Calculated properties

Task: estimate the PBEsol on HSE06 geometries result for interstitial N paired with interstitial N in m-HfO₂ (charge +1, spin 1/2, about C1 symmetry, nucleus: O with 3 Hf at 2.04 to 2.12 Å, 2.53 Å from the atom with the most spin) (remark: this charge is never the stable one; the sign means little, as η is near 1).
Answer: oxygen-17 quadrupole coupling constant (QCC) -0.70 MHz

Q: What does r2SCAN on HSE06 geometries give for an Ir dopant on a Si site in quartz (SiO₂) [P3₂21] (charge +2, spin 1/2, about C2 symmetry, nucleus: O with 1 Si at 1.74 Å and 1 Ir at 1.80 Å, 1.8 Å from the atom with the most spin, mean of 2 alike)?
A: The oxygen-17 quadrupole coupling constant (QCC) is -8.48 MHz and the net spin within the atom's Voronoi cell is 0.129 electrons.